Formula & Symmetry & Case & Functional & Remark & Electron effective mass [m_e] & experiment \\
\hline
Zr$_3$Hf$_2$O$_{10}$ & I4/mmm, tetragonal & - & r2SCAN & - & 0.97 & - \\
Zn$_5$CdS$_6$ & P3m1, trigonal & +1% biaxial strain parallel to (0001) & PBE & - & 0.16 & - \\
In$_4$GeO$_8$ & C2/m, monoclinic & - & LDA & - & 0.20 & - \\
MoW$_3$S$_5$Se$_3$ & Pm, monoclinic & at p = 2 GPa & rev-vdW-DF2 & doubtful & 0.79 & - \\
Al$_4$P$_3$As & Amm2, orthorhombic & +1.2% uniaxial strain parallel to [010] & r2SCAN & doubtful & 0.31 & - \\
SnO2 & Fd-3m & - & PBEsol & - & 0.25 & SnO2 (P42/mnm): electron mass 0.3 m_e (density-of-states) \\
hafnium titanate & Pnc2, orthorhombic & +1.2% biaxial strain parallel to (001) & LAK & doubtful & 2.06 & - \\
CaH$_4$ZnO$_4$ & - & 2D form, -1% in-plane biaxial strain & GLLB-SC & - & 0.59 & - \\
MoWS$_2$Se$_2$ & P$\bar{6}$m2, hexagonal & - & LDA & - & 0.63 & - \\
scandium niobate & P2$_1$/c, monoclinic & - & vdW-DF & - & 0.80 & - \\
Cd$_5$S$_2$Se$_2$Te & I$\bar{4}$m2, tetragonal & - & PBE & - & 0.06 & - \\
molybdenum diselenide & - & 2D form & MS2 & - & 0.52 & - \\
CuAu-I AlGaAs$_2$ & - & -1.5% uniaxial strain parallel to [100] & PBE+D3(BJ) & - & 0.15 & - \\
InY$_2$N$_3$ & Immm, orthorhombic & - & rev-vdW-DF2 & - & 0.38 & - \\
TiSO5 & Pnma & - & PBE & doubtful & 1.04 & - \\
GeSSe & P3m1, trigonal & - & r²SCAN+rVV10 & - & 0.35 & - \\